Simulation summary

Calculations on Ca₇InN₄ [Pbam] with r2SCAN yield an energy of formation of -0.91 eV per atom.
With r²SCAN+U, we obtain for CuZnRhO₄ [Imma] an energy of formation of -1.13 eV per atom.
With r2SCAN, we obtain for Ba5Sr2Ta3O15 [I4] an energy of formation of -3.17 eV per atom.
With r²SCAN+rVV10, we obtain for Gd2O2IBr [P4mm] an energy of formation of -3.10 eV per atom.
Calculations on KZnMnCl₅ [C2/c] with r²SCAN+U+rVV10 yield an energy of formation of -1.70 eV per atom.
Calculations on IrCuIn₄ [I4/mcm] with r2SCAN yield an energy of formation of -0.14 eV per atom.
With r²SCAN+rVV10, we obtain for C₁₈H₂₀N₂O₁₄S₂ [P-1] an energy of formation of -0.56 eV per atom.
Calculations on Ti₂Pt₂SnSi [Pm] with r2SCAN yield an energy of formation of -0.97 eV per atom.
Calculations on La₂Pt₈B [Amm2] with r2SCAN yield an energy of formation of -0.91 eV per atom.
Calculations on Ti₆NiGa₂ [P-62m] with r2SCAN yield an energy of formation of -0.40 eV per atom.
Calculations on TaNiCuAl [F-43m] with r2SCAN yield an energy of formation of -0.29 eV per atom.
Calculations on FeNi2 [Cm] with r2SCAN yield an energy of formation of -0.03 eV per atom.
With r2SCAN, we obtain for Nb₄Rh [R-3m] an energy of formation of -0.18 eV per atom.
Calculations on strontium ferrate(IV) (SrFeO₃) [P2₁/m] with r²SCAN+U yield an energy of formation of -2.10 eV per atom.
Calculations on Nb₅Te₈ [P312] with r²SCAN+rVV10 yield an energy of formation of -0.54 eV per atom.
With r2SCAN, we obtain for MgAu₈ [I4/mmm] an energy of formation of -0.18 eV per atom.